{"compound": "amorphous Si3N4 with surface densities of 4.3 NH2 and 4.3 NH per nm²", "system": "reaction RuO4 → RuO4* (in which the surface's Si-N bond parts) at a full inhibitor layer of butanoic acid (bound by nPrCOOH + NH2* → C4H7O2* + NH3; 4.3 per nm²), less one molecule per cell,, 1.16 nm² cell", "method": "HSE06-D3(BJ)//r2SCAN+rVV10", "remark": "not checked against measurements; from a constrained structure, not a true saddle; its edge-sharing tetrahedra may be unusually reactive; one patch of a glass that a learned potential made; other bonds change too; the slab has a lower form", "ETS − E(separated reactants) [eV]": 3.00, "ΔETS, inhibited minus uninhibited surface, each at its best site [eV]": 2.45}